Calculated properties

When ScCuOS [R-3m] is calculated with LDA (remark: doubtful: it includes the strain energy of another functional's geometry), the ΔE<sub>f</sub> is -2.2 eV per atom.

When Sc<sub>2</sub>Mn<sub>2</sub>FeCo<sub>3</sub>C<sub>2</sub> [Fmmm] is calculated with PBEsol, the ΔE<sub>f</sub> is -0.3 eV per atom.

We ran HSE06 on Ga<sub>4</sub>P<sub>3</sub>Bi [P-43m] and found that its ΔE<sub>f</sub> is -0.3 eV per atom.

We ran r2SCAN+rVV10 on RbKMgH4 [I4mm] and found that its ΔE<sub>f</sub> is -0.4 eV per atom.

When LaNiPt3Ga6 [P-6m2] is calculated with HSE06, the ΔE<sub>f</sub> is -0.8 eV per atom.

When Sc<sub>4</sub>Pt<sub>2</sub>AgZn [R-3m] is calculated with AM05 (remark: doubtful: it includes the strain energy of another functional's geometry), the ΔE<sub>f</sub> is -0.8 eV per atom.

When ScAg<sub>3</sub>Zn<sub>8</sub> [P3m1] is calculated with HSE06, the ΔE<sub>f</sub> is -0.1 eV per atom.

We ran LDA on Sc<sub>3</sub>NiAl<sub>5</sub> [P-62m] (remark: doubtful: it includes the strain energy of another functional's geometry) and found that its ΔE<sub>f</sub> is -0.6 eV per atom.